DFT results

1. YScGa4N6 [Cm]: DFT (PBEsol) bulk modulus 165 GPa
2. L12 Pd3Au [Pm-3m]: EAM (force field) bulk modulus 182 GPa